Simulation summary

| Compound | System | Functional | Remark | Nuclear quadrupole coupling constant of ¹¹B [MHz] |
|---|---|---|---|---|
| cubic BN | Ni_B center, charge 0, spin 3/2, about Td symmetry, nucleus: B with 4 N at 1.53 to 1.58 Å, 2.6 Å from the atom with the most spin, mean of 12 alike | DD-PBE0 on HSE06 geometries | the sign means little, as η is near 1 | 0.22 |